First-principles data

We ran r2SCAN+D3(BJ) on the neutral V_{As} defect (site 1 of 2) in As2 Mg1 O8 Si1 (Amm2, orthorhombic) (24-site supercell) and found that its net spin magnetic moment per cell is 3 μB and its max. atomic spin moment ms is 0.805 μB.

We ran r2SCAN+D3(BJ) on In substituting for Si in GeSiO4 (C2221) (1 in 4) and found that its net spin magnetic moment per cell is 1 μB and its max. atomic spin moment ms is 0.182 μB.

When the N_{O} defect in Cl3 Nb1 O1 (P4̄2₁m, tetragonal) (with 25% nitrogen) is calculated with HSE06 hybrid DFT, the net spin magnetic moment per cell is 1 μB and the max. atomic spin moment ms is 0.737 μB.

We ran HSEsol on the Au_{Mg} defect in Lu2 Mg1 S4 (I4₁/amd, tetragonal) (substitution level 1/4) (remark: doubtful) and found that its net spin magnetic moment per cell is 1 μB.

When the Cu_{Zn} defect in H4 N2 Se1 Zn1 (P2₁, monoclinic) (substitution level 1/4) is calculated with HSE06 hybrid DFT (remark: doubtful), the net spin magnetic moment per cell is 0.012 μB and the max. atomic spin moment ms is 0.005 μB.

We ran MS2 on the neutral Mg_{Sn} defect in Mg1 N2 Sn1 (R3m, rhombohedral) (28-site supercell) and found that its net spin magnetic moment per cell is 2 μB and its max. atomic spin moment ms is 0.779 μB.

We ran GGA-PBEsol on the Sb_{S} defect in rock-salt MgS (substitution level 1/27) and found that its net spin magnetic moment per cell is 1 μB and its max. atomic spin moment ms is 0.243 μB.

We ran SCAN on the C_{N} defect (site 8 of 8) in ordered Si₂.₅Ge₀.₅N₄ (Pm, monoclinic) (with 12.5% carbon) and found that its net spin magnetic moment per cell is 1 μB and its max. atomic spin moment ms is 0.387 μB.

When the neutral As_{Ga} defect in ordered Ga₀.₅Al₀.₅As₀.₅Sb₀.₅ (R3m, rhombohedral) ((0001) biaxial strain ε = +0.8% (indexed on the ordered crystal's axes), 28 atoms per cell) is calculated with GGA-PBE (remark: doubtful), the net spin magnetic moment per cell is 0.235 μB and the max. atomic spin moment ms is 0.024 μB.

We ran DFT-LDA on the neutral V_{Fe} defect in Fe1 I1 P1 (Pmn2₁, orthorhombic) (24-site supercell) (remark: doubtful: the moment doesn't fit the electron count, so bands are partly filled on this k-mesh) and found that its net spin magnetic moment per cell is 1.695 μB and its max. atomic spin moment ms is 0.364 μB.

We ran GGA-PBEsol on a neutral Li vacancy (site 1 of 2) in Li3Al2GaO6 (C2/m) (48-atom cell) (remark: doubtful) and found that its net spin magnetic moment per cell is 0.457 μB and its max. atomic spin moment ms is 0.050 μB.

When Zr substituting for Y in LaYAl2O6 (R32) (1 in 4) is calculated with GGA-PBE, the net spin magnetic moment per cell is 0.995 μB.

We ran vdW-DF2 on the Cs_{Ba} defect (site 1 of 2) in Ba2 O9 Sr1 Ti3 (Amm2, orthorhombic) (substitution level 1/4) (remark: doubtful) and found that its net spin magnetic moment per cell is 0.000 μB and its max. atomic spin moment ms is 0.000 μB.

We ran GGA-PBE on the neutral V_{Al} defect in ordered In₀.₅Al₀.₅N (R3m, rhombohedral) (28-site supercell) and found that its net spin magnetic moment per cell is 3 μB and its max. atomic spin moment ms is 0.447 μB.

When the neutral Te_{Ca} defect (next to 6 Te) in ordered CaTe₀.₇₅Se₀.₂₅ (Pm3̄m, cubic) (32-site supercell) is calculated with GGA-PBEsol (remark: doubtful: the moment doesn't fit the electron count, so bands are partly filled on this k-mesh), the net spin magnetic moment per cell is 1.329 μB and the max. atomic spin moment ms is 0.402 μB.

We ran GGA-PBE on a neutral Cd vacancy (site 2 of 2) in CdHgZnS3 (P3m1) (36-atom cell) (remark: doubtful: the moment doesn't fit the electron count, so bands are partly filled on this k-mesh) and found that its net spin magnetic moment per cell is 1.544 μB and its max. atomic spin moment ms is 0.191 μB.